## amorphous P12Ge9Te41S38
r²SCAN with HSE06's shift results
remark: a learned potential made the glass; this method failed a lab check: Tauc gap, between like materials
computed Tauc gap: 0.907 eV

## amorphous Si0.57Al0.27Y0.16O0.63N0.77
r²SCAN with HSE06's shift results
remark: a learned potential made the glass
computed Tauc gap: 4.65 eV
refractive index at 633 nm: 1.918

## amorphous Zr59Cu22Hf19
r2SCAN meta-GGA results
remark: a learned potential made the glass
density: 8.237 g/cm³
mean coordination: 12.2
mean bond length: 3.071 Å
formation energy: 0.0444 eV/atom

## amorphous Ge15As19S66
HSE06 hybrid DFT results
remark: a learned potential made the glass
computed gap without tail states: 3.09 eV